When NbPdAg (space group I4mm) is calculated with DFT-PBEsol, the lowest Γ-point phonon frequency excluding acoustic modes (imaginary reported as negative) is 142.1 cm^-1.